r2SCAN+rVV10 predicts that a surface N atom (bonded to H and 2 Si, and to Al of the adsorbate; 0.8 Å below the adsorbate-free surface's top heavy atom) beside intact adsorbed AlCl3 on amorphous Si$_3$N$_4$ terminated with 4.3 F and 4.3 NH per nm² (θ = 0.86 nm⁻²) (remark: one small patch, and a learned potential made the glass; the surface is metastable, as it has a lower form) has a r(N-H) of 1.03 Å, a shortest N-Si bond distance of 1.80 Å, a longest N-Si bond distance of 1.83 Å and a d(N–Al_ads) of 1.95 Å.
r2SCAN+rVV10 predicts that an N atom (in C8H26N4Zr; bonded to H, 2 C and Zr; donating an H bond to O; one of 2 alike) of reacted Zr(NMe2)4 (turned into C8H26N4Zr (with H2 from the slab, on O)) on hydroxylated anatase TiO2(001), with 4.7 terminal OH per nm² (coverage 0.78 per nm²) (remark: the real surface's full reconstruction is left out; other products may be lower) has a r(N-H) of 1.03 Å, a r(N-C) of 1.48 Å, a r(N-Zr) of 2.38 Å, a H···O distance as donor D in D–H···O of 1.82 Å and a z coordinate relative to the highest non-hydrogen atom of the slab without adsorbate of 1.7 Å.